DFT results

We ran evGW0@r2SCAN on Na2SrSbF (P4/mmm) and found that its calculated smallest direct gap is 2.280 eV.